Calculated properties

According to rev-vdW-DF2, CH3CH2CHC adsorbed on the N/Ti termination of TiN(100) has a net atoms-in-molecules (AIM) charge of the adsorbate of -0.20 e, a change in work function due to adsorption of one adsorbate per 1.07 nm² of 0.10 eV and a highest unscaled harmonic adsorbate frequency ω_max of 3002 cm-1.